Calculated properties

Within SevenNet-0 (machine-learned potential), TiZr3O8 [No. 121] is found to have a ΔH_mix relative to ZrO2 (P42/nmc) and TiO2 (P42/nmc) of -30.68 meV per atom.

Within r²SCAN, ZrTiO4 [I41/a] (remark: doubtful: the cell and its end members may not have kept one structure) is found to have a ΔH_mix relative to ZrO2 (P42/nmc) and TiO2 (P42/nmc) of -61.15 meV per atom.